When a C atom (in C13H17Hf; bonded to 3 H and Hf) of the adsorbed product of the step O-H* + Hf(MeCp)2Me(OMe) → O-Hf(MeCp)2Me* + MeOH on α-cristobalite SiO$_{2}$(101) surface with 4.9 single silanol groups per nm² (coverage 0.61 per nm²) is calculated with HSE06 ΔSCF on r²SCAN+rVV10 geometries (remark: not checked against measurements; the product may have lower forms), the core-level C 1s binding-energy shift (relative to C bonded to 3 H and Hf in gaseous Hf(MeCp)2Me(OMe)) is 0.61 eV.